DFT results

In3GaP3Sb (space group No. 8), under uniaxial strain of +1.5% in the [010] direction by HSE -> calculated direct band gap 0.365 eV